Pt2GeSi(010) [P21/m], 3.7 Å thin film by GGA-PBE => E_surf 0.85 J/m^2
CsCNO(001) [Pnma], 11.2 Å thin film by GGA-PBEsol => E_surf 0.09 J/m^2